Simulation summary

According to r²SCAN, NiVZn [Pmmn] has a resistivity times mean free path along worst axis of 26.8 ×10⁻¹⁶ Ω m².

At the r²SCAN level, Ag6LaSn6 [Immm] shows a resistivity times mean free path along worst axis of 24.0 ×10⁻¹⁶ Ω m².

At the r²SCAN level, Ba2Ge4IrPt3 [P-4m2] shows a resistivity times mean free path along worst axis of 102 ×10⁻¹⁶ Ω m².

At the r²SCAN level, Cu2Hf3In3 [P-62m] shows a resistivity times mean free path along worst axis of 24.8 ×10⁻¹⁶ Ω m².

At the r²SCAN level, GaMg2Zn [P4/mmm] shows a resistivity times mean free path along worst axis of 8.56 ×10⁻¹⁶ Ω m².

At the r2SCAN+rVV10 level, LaC [C2/m] shows a resistivity times mean free path along worst axis of 32.2 ×10⁻¹⁶ Ω m².

According to r²SCAN, HfCuZn4 [P4/mmm] has a resistivity times mean free path along worst axis of 21.2 ×10⁻¹⁶ Ω m².

At the r²SCAN level, RuY3 [Pnma] shows a resistivity times mean free path along worst axis of 45.7 ×10⁻¹⁶ Ω m².

According to r²SCAN, B2CrHf [Amm2] has a resistivity times mean free path along worst axis of 195 ×10⁻¹⁶ Ω m².

According to r²SCAN, MoNiRh2 [Pmmn] has a resistivity times mean free path along worst axis of 19.8 ×10⁻¹⁶ Ω m².

At the r²SCAN level, Y2RhCu3Ge4 [P-4m2] shows a resistivity times mean free path along worst axis of 17.5 ×10⁻¹⁶ Ω m².

At the r²SCAN level, Zr2NiSb2 [P63/mmc] shows a resistivity times mean free path along worst axis of 61.7 ×10⁻¹⁶ Ω m².